| crystal | system | theory | remark | E_act (adsorbed reactants → TS) [eV] | energy of the transition state with respect to the infinitely separated reactants [eV] | reverse barrier height measured from the adsorbed product state [eV] |
|---|---|---|---|---|---|---|
| α-cristobalite SiO2(101) surface with 4.9 single silanol groups/nm² | reaction O-SiH2(OH)* + H2O → O-SiH(OH)2* + H2 (co-reactant's ligand exchange; following O-H* + SiH2(NEt2)2 → O-SiH2(NEt2)* + HNEt2 and then O-SiH2(NEt2)* + H2O → O-SiH2(OH)* + HNEt2; the grafted Si is bonded to one O of the surface), simulation cell of area 1.63 nm² | HSE06-D3(BJ)//r2SCAN+rVV10 | r2SCAN+rVV10 missed its lab check on barriers; a higher saddle may lie on the way | 1.55 | 0.79 | 2.01 |